Calculated properties

Calculations on ordered KLiHf0.5Ti0.5N2 (I-42m, #121) with PBEsol (remark: doubtful: it includes the strain energy of another functional's geometry) yield an alloy formation enthalpy from the P-4m2 parent compounds KLiTiN2 and KLiHfN2 of 5.778 meV per atom.